Compound	Symmetry	System	Method	Remark	Result	experiment
Co5 Ni3 Pd4	Cm	neutral cobalt-on-palladium antisite defect (next to 4 Co, 2 Ni and 6 Pd), 36-atom supercell	DFT-r2SCAN	-	density of states within about 0.4 eV of the Fermi level 0.946 states/eV per atom; spin polarisation near the Fermi level -72.02 %; net spin moment of the cell 40.62 μB; largest spin moment on one atom 2.102 μB	-
As1 Ga5 N4	R3m	neutral interstitial oxygen atom, 30-atom supercell	DFT (LDA)	-	density of states within about 0.4 eV of the Fermi level 0.054 states/eV per atom	-
WMo	Fd-3m	-	DFT-HSE06	doubtful: it includes the strain energy of another functional's geometry	energy of formation 0.00 eV per atom	-
Ag1 Cr1 S4 Ti1	I212121	substitutional arsenic on the sulfur site (next to 1 Ag, 2 Cr and 1 Ti), 1-in-16 replacement	mBEEF	doubtful: it includes the strain energy of another functional's geometry	substitution energy 2.15 eV	-
SrLaCoH6	F-43m	(110) surface, 5.1 Å film	DFT-PBEsol	-	work function 2.75 eV	-
Cl1 Cu1 Se2	P21/c	two-dimensional structure, 1-layer-thick film	rVV10	-	computed band gap 0.69 eV	bulk Cl1 Cu1 Se2 (P21/c): optical gap = 1.6 eV (single crystal, 298 K, spectral reflectance)
SrMg4Ge3	P4/mmm	neutral Mg vacancy, 32-atom cell	rVV10	-	density of states within about 0.4 eV of the Fermi level 0.231 states/eV per atom	-
Ga2 Se2 Te1	I41md	substitutional mercury on the gallium site, 1-in-16 replacement	DFT (LDA)	doubtful	net spin moment of the cell 0.440 μB; largest spin moment on one atom 0.066 μB	-
Ga3 P1 Sb2	R3	neutral gallium-on-antimony antisite defect (site 2 of 2), 24-atom supercell, elemental reference states	DFT (LDA)	doubtful: it includes the strain energy of another functional's geometry	defect formation energy 1.31 eV	-
Ag2 Ca1 S2	P-3m1	(11-20) face, 8.3 Å thick	LDA+SOC	-	surface energy 0.79 J/m²	-
B2 RuSi	-	substitutional antimony on the ruthenium site, 1-in-16 replacement	AM05	doubtful: it includes the strain energy of another functional's geometry	substitution energy 6.30 eV	-
Nb5 V1	C2/m	(010) face, 6.8 Å thick	TM	-	computed band gap 0.00 eV	-
Li2 O6 Ru1 Sn1	Pnn2	-	PBEsol+DMFT	-	largest lasting moment of a d shell in the paramagnet 1.430 μB; largest instantaneous moment of a d shell 2.107 μB	-
Sc2 Te3	C2/m	-	DFT-r2SCAN	-	lattice constant a 7.173 Å; lattice constant b 12.42 Å; lattice constant c 7.213 Å	-
Ga2 Nb1 V2	P4/mbm	neutral vanadium-on-niobium antisite defect, 30-atom supercell	SOGGA11	-	density of states within about 0.4 eV of the Fermi level 0.646 states/eV per atom	-
Ni1 O3 Sr1	P63mc	-	DFT-r2SCAN	-	volume 12.0 Å³ per atom	-
Ca4 Ge1 N8 Sn3	R-3m	neutral vacancy on the calcium sublattice (site 1 of 2), 32-atom supercell, elemental reference states	r2SCAN+D3(BJ)	doubtful: it includes the strain energy of another functional's geometry	defect formation energy 5.96 eV	-
Au3 Ba1 Si1	R3m	(11-20) face, 10.1 Å thick	DFT-HSE06	doubtful: the cells may differ in a second way, such as a distortion that only some of them made, so their differences needn't come from the stated change	density of states within about 0.2 eV of the Fermi level 0.481 states/eV per atom	-
InGa2AlAs4	Pmm2	-	DFT-r2SCAN	-	lattice constant a 4.083 Å; lattice constant b 8.165 Å; lattice constant c 11.58 Å	-
Ag3 Bi3 S8 Zr1	R-3m	-	MACE-MPA-0 (machine-learned potential)	-	shear modulus (Hill average) 12.00 GPa; Young's modulus (Hill average) 33.31 GPa; elastic constant C11 90.66 GPa; elastic constant C12 41.67 GPa; elastic constant C13 36.86 GPa; elastic constant C33 52.63 GPa	-
Ni1 Pt1 Si4	P4/mmm	-	SCAN	-	density of states within about 0.4 eV of the Fermi level 0.247 states/eV per atom; energy of mixing from NiSi2 and PtSi2 in the Fm-3m structure 29.60 meV/atom	-
Bi1 Mg1 O6 Rh2	R3	neutral vacancy on the rhodium sublattice (site 1 of 2), 40-atom supercell, elemental reference states	DFT-r2SCAN	-	defect formation energy 2.26 eV	-
V5Cr4Zn	P4/mmm	(110) surface, 6.2 Å film	DFT-HSE06	-	computed band gap 0.00 eV	-
Si8 Ti5 W3	Pmm2	neutral vacancy on the silicon sublattice (site 3 of 4), 32-atom supercell, elemental reference states	DFT-PBEsol	-	defect formation energy 2.96 eV	-